Simulation summary

| Formula | Case | Functional | Remark | Open-circuit longitudinal sound velocity along the c axis [km s⁻¹] |
|---|---|---|---|---|
| wurtzite Zn0.67Mg0.33O containing 16.7 at.% strontium relative to total cations | zero external stress, random alloy modelled by one Zn24Mg16Sr8O48 SQS | HSE06 | not checked against measurements | 6.26 |
| wurtzite-type ZnO containing Y at 4.17% of cation sites and charge-balancing cation vacancies at 2.08% of cation sites | zero external stress, random alloy modelled by one Zn45Y2O48 SQS | r2SCAN | not checked against measurements | 6.34 |
| wurtzite GaN with Sr on 8.33% of the cation sites and Sn on 8.33% of the cation sites | stress-free, one quasi-random Ga40Sr4Sn4N48 cell | PBEsol | not checked against measurements | 7.07 |
| wurtzite AlN co-doped with In (8.33% of cation sites) and Gd (8.33% of cation sites) | zero external stress, random alloy modelled by one Al40In4Gd4N48 SQS | HSE06 | - | 8.99 |
| wurtzite GaN with Be on 4.17% of the cation sites and Ge on 4.17% of the cation sites | stress-free, one quasi-random Ga44Be2Ge2N48 cell | PBEsol | not checked against measurements | 8.02 |